Formula & Symmetry & Case & Functional & Remark & Result \\
\hline
CdZnSe2 & Pmn21 & electrons & HSE06 + SOC & - & Seebeck coefficient at 300 K (doping 1e+18 per cm³) -233 μV/K; Seebeck coefficient at 300 K (doping 1e+19 per cm³) -81 μV/K; Seebeck coefficient at 300 K (doping 1e+20 per cm³) -22 μV/K \\
Lu$_2$MoO$_6$ & C2/c & electrons as charge carriers & r2SCAN + SOC & The electrons are so heavy that they may hop rather than move in bands, which the calculation assumes & Seebeck coefficient at 300 K (doping 1e+18 per cm³) -694 μV/K; Seebeck coefficient at 300 K (doping 1e+19 per cm³) -495 μV/K; Seebeck coefficient at 300 K (doping 1e+20 per cm³) -296 μV/K; Seebeck coefficient at 300 K (doping 1e+21 per cm³) -92 μV/K \\
La$_5$Ti$_2$O$_{12}$ & C2/m & - & r²SCAN & - & volume 15.2 Å³/atom \\
Ca2CrTaO6 & P21/c & - & r2SCAN+U & - & mean phonon frequency (Ca) 211 cm-1; mean phonon frequency (Cr) 322 cm-1; mean phonon frequency (Ta) 185 cm-1; mean phonon frequency (O) 439 cm-1 \\
BaSr$_2$CaSb$_2$O & I4mm & - & r2SCAN+rVV10 and r2SCAN & signs depend on the cell's orientation & piezoelectric stress coefficient (e15) 0.34 C/m²; piezoelectric stress coefficient (e31) 0.12 C/m²; piezoelectric stress coefficient (e33) -1.08 C/m² \\
Co$_2$(SeO$_3$)F$_2$ & Pnma & at T = 300 K & r2SCAN+U & - & lattice thermal conductivity within one 100 nm grain (a) 3.3 W/(m K); lattice thermal conductivity within one 100 nm grain (b) 4.6 W/(m K); lattice thermal conductivity within one 100 nm grain (c) 2.9 W/(m K) \\
ZnIn$_2$Te$_2$Se$_2$ & C2 & - & r2SCAN and r2SCAN+rVV10 & - & refractive indices for light polarised (along b) 2.758; refractive indices for light polarised (at θ = 1° from z and φ = 180° from x) 2.765; refractive indices for light polarised (at θ = 89° from z and φ = 0° from x) 2.904 \\
Sr$_2$Ni$_2$ZrS$_5$ & C2/m & at T = 300 K & r²SCAN & - & frequency below which heat is carried (50%) 53 cm-1; frequency below which heat is carried (90%) 115 cm-1 \\
CaCu$_2$Si$_2$ & I4/mmm & - & r²SCAN & - & electron phonon coupling lambda 0.27; three lowest branches share of lambda 31 %; superconducting temperature 0.00 K; superconducting temperature anisotropic 0.00 K; Sommerfeld coefficient with phonon enhancement 4.3 mJ/(K² mol of formula units); states of both spins at Fermi level 0.29 per eV per atom \\
ordered Mg$_{0.75}$Hg$_{0.25}$Se & P-43m & - & r2SCAN and r2SCAN+rVV10 & signs depend on the cell's orientation & ions' part of the Pockels coefficient (r41) -2.37 pm/V \\
YWN3 & Cmcm & at 300 K & r²SCAN & - & lattice thermal conductivity (a) 25 W/(m K); lattice thermal conductivity (b) 6.8 W/(m K); lattice thermal conductivity (c) 14 W/(m K) \\
cadmium selenate & Pmn2$_1$ & - & r²SCAN & - & vibrational free energy (50 K) 68 meV/atom; vibrational free energy (100 K) 66 meV/atom; vibrational free energy (200 K) 53 meV/atom; vibrational free energy (298 K) 32 meV/atom; vibrational free energy (600 K) -66 meV/atom; vibrational free energy (1000 K) -251 meV/atom \\
Ga$_4$GeS$_7$ & Pc & - & r²SCAN & - & elastic constant (C11) 97.2 GPa; elastic constant (C12) 19.4 GPa; elastic constant (C13) 13.3 GPa; elastic constant (C22) 65.3 GPa; elastic constant (C23) 17.8 GPa; elastic constant (C33) 83.6 GPa \\
cadmium selenide & R3m & - & r2SCAN+rVV10 & - & mean on site force constant (Cd) 89 N/m; mean on site force constant (Se) 118 N/m \\
NdNiGa & Pnma & - & r²SCAN & - & plasma energy 2.7 eV; root mean square Fermi speed 0.31 ×10⁶ m/s; coupling weighted logarithmic mean phonon energy 11 meV; coupling weighted root mean square phonon energy 14 meV; lambda times mean square phonon energy 97 meV²; phonon energy below which half of lambda lies 12 meV \\
BaCuP & P-6m2 & at T = 600 K & r²SCAN & - & lattice thermal conductivity within one 100 nm grain (a) 1.4 W/(m K); lattice thermal conductivity within one 100 nm grain (b) 1.4 W/(m K); lattice thermal conductivity within one 100 nm grain (c) 1.9 W/(m K) \\